* gas-phase reaction Mo(CO)5(NMe3) → Mo(CO)5 + NMe3: PBE0-D3(BJ) Mo-N bond length to the leaving ligand in the reactant 2.397 Å, total WMBO to the leaving ligand 0.24, relaxed force constant of the breaking bond 91 N/m, sum of Bader atomic charges over the leaving ligand in the reactant 0.09 e, electronic bond dissociation energy without fragment relaxation 143 kJ mol⁻¹